r²SCAN run on NbS8W3 (Imm2) finished: electronic DOS in a window of about ±0.4 eV centered on the Fermi energy = 0.245 states/eV per atom
PBEsol run on CdCoO2 (P-4m2) (remark: doubtful) finished: electronic DOS in a window of about ±0.4 eV centered on the Fermi energy = 0.500 states/eV per atom
r²SCAN run on Mo2N3W (P6_3/mmc), pressure: 7.5 GPa finished: electronic DOS in a window of about ±0.4 eV centered on the Fermi energy = 0.437 states/eV per atom
r²SCAN run on Ti3Si (P42/n) finished: electronic DOS in a window of about ±0.4 eV centered on the Fermi energy = 1.049 states/eV per atom
PBE run on Co2Pt2RuSi10 (I4mm), pressure: 12 GPa finished: electronic DOS in a window of about ±0.4 eV centered on the Fermi energy = 0.273 states/eV per atom
rev-vdW-DF2 run on Mo2Te8TiW (Pmm2), (010) in-plane biaxial strain of +1.5% finished: electronic DOS in a window of about ±0.4 eV centered on the Fermi energy = 0.399 states/eV per atom, strain-induced change in total energy = 4.221 meV per atom, average in-plane normal stress (+ tensile, − compressive) = 1.871 GPa
BLYP run on Cr2MoN3 (P-62m), P-62m-type order, 50% pairs of dissimilar atoms finished: electronic DOS in a window of about ±0.4 eV centered on the Fermi energy = 0.683 states/eV per atom
PBE run on NbO4Ta (P-42_1m), shear strain of +1.5% between the [001] and [100] directions finished: electronic DOS in a window of about ±0.4 eV centered on the Fermi energy = 0.457 states/eV per atom, strain-induced change in total energy = 0.795 meV per atom, shear stress component = 1.406 GPa
PBEsol run on NbMoGe2Si2 (Pm), -1.5% biaxial strain in the (001) plane finished: electronic DOS in a window of about ±0.4 eV centered on the Fermi energy = 0.316 states/eV per atom
r²SCAN run on C4Ge2HfSi5 (P3m1) finished: electronic DOS in a window of about ±0.4 eV centered on the Fermi energy = 0.224 states/eV per atom
PBEsol run on ZrCo6Ge3Si3 (P-6m2) finished: electronic DOS in a window of about ±0.4 eV centered on the Fermi energy = 0.689 states/eV per atom
PBEsol run on PbSiSn (P3m1), in the unit cell of SnGeSi finished: electronic DOS in a window of about ±0.4 eV centered on the Fermi energy = 0.164 states/eV per atom
r2SCAN+rVV10 run on Ge2InSbTe5 (P3m1), ε_biax = +2.4% in the (0001) plane, all other strains zero finished: electronic DOS in a window of about ±0.4 eV centered on the Fermi energy = 0.226 states/eV per atom, strain-induced change in total energy = 10.40 meV per atom, average in-plane normal stress (+ tensile, − compressive) = 2.289 GPa
LDA run on Ni7Al2Pb2 (P-6m2) finished: electronic DOS in a window of about ±0.4 eV centered on the Fermi energy = 0.598 states/eV per atom
GFN1-xTB (tight binding) run on Ge2Si9C (P3m1), -0.8% biaxial strain in the (0001) plane finished: electronic DOS in a window of about ±0.4 eV centered on the Fermi energy = 0.151 states/eV per atom, strain-induced change in total energy = 1.588 meV per atom, average in-plane normal stress (+ tensile, − compressive) = -1.567 GPa
PBE run on As4Si3 (I-43d) (remark: doubtful) finished: electronic DOS in a window of about ±0.4 eV centered on the Fermi energy = 0.276 states/eV per atom
PBE+D3(BJ) run on S8TaW3 (Pmm2), (010) in-plane biaxial strain of -1% finished: electronic DOS in a window of about ±0.4 eV centered on the Fermi energy = 0.223 states/eV per atom, strain-induced change in total energy = 3.275 meV per atom, average in-plane normal stress (+ tensile, − compressive) = -2.973 GPa
r2SCAN+rVV10 run on NbS3Se5W3 (Pm), ε_biax = +3.6% in the (001) plane, all other strains zero finished: electronic DOS in a window of about ±0.4 eV centered on the Fermi energy = 0.220 states/eV per atom
LDA run on Ge3Ni4Si (Pmn2_1), under uniaxial strain of -3% in the [001] direction finished: electronic DOS in a window of about ±0.4 eV centered on the Fermi energy = 0.270 states/eV per atom, uniaxial stress (tension positive) = -4.515 GPa
LDA run on C9Si7 (Pmm2), pressure: 0.5 GPa finished: electronic DOS in a window of about ±0.4 eV centered on the Fermi energy = 0.064 states/eV per atom
PBE run on B2Ru5Ta3 (P4/mbm), under uniaxial strain of -1.2% in the [110] direction finished: electronic DOS in a window of about ±0.4 eV centered on the Fermi energy = 0.259 states/eV per atom, strain-induced change in total energy = 2.495 meV per atom, uniaxial stress (tension positive) = -4.963 GPa
PBE run on C2N4Nb3Zr3 (P4mm), (001) in-plane biaxial strain of +3% finished: electronic DOS in a window of about ±0.4 eV centered on the Fermi energy = 0.389 states/eV per atom, average in-plane normal stress (+ tensile, − compressive) = 16.29 GPa
vdW-DF2 run on Cu5Ni4Sn3 (P3m1) finished: electronic DOS in a window of about ±0.4 eV centered on the Fermi energy = 0.552 states/eV per atom
PBE run on IrSi8Ti7 (Pm), (001) in-plane biaxial strain of -1% finished: electronic DOS in a window of about ±0.4 eV centered on the Fermi energy = 0.490 states/eV per atom